Computed values

Within r2SCAN+rVV10, cubic YSe(100) deposited on orthorhombic Cu$_2$ZnSiS$_4$(010) (remark: this method failed a lab check: work of separation) is found to have a work of separation W$_{sep}$ of 0.490 J/m2. Within r2SCAN+rVV10, CsCl-type ErMg(110) deposited on body-centered cubic W(110) is found to have a work of separation W$_{sep}$ of 3.39 J/m2, a shortest nearest-neighbour distance across the interface of 2.77 Å and a CPD of -1.10 eV.